DFT results

r²SCAN gives the (100) surface of CaRuO3 [Pnma] (11.1 Å film) a density of states within about 0.2 eV of the Fermi energy of 0.199 states/eV per atom, a spin polarisation of the electronic states near the Fermi level of -99.69 % and a largest local spin magnetic moment μ_spin of 1.097 Bohr magnetons.

PBE gives a (0001) film of Ag (about 12 Å thick, with Ge for the outermost Ag) a density of states within about 0.2 eV of the Fermi energy of 0.376 states/eV per atom.